DFT results

DFT-r2SCAN gives a neutral vacant O site in rhombohedral BiNi$_{2}$InO$_{6}$ (R3) (O-rich) a formation energy of 1.86 eV.

r²SCAN+U predicts that a neutral vacant Ni site in orthorhombic MgNiSiO$_{4}$ (Imma) (Ni-rich) has a formation energy of 4.78 eV.

r²SCAN+rVV10 gives a neutral vacant Se site in tetragonal Cd$_{2}$GeSe$_{4}$ (I$\bar{4}$) (Se-rich) a formation energy of 2.14 eV.

r²SCAN+rVV10 gives a neutral selenium-site vacancy in Ag2HgS3SeSn (Cm, monoclinic) (selenium-rich environment) a formation energy of 1.49 eV.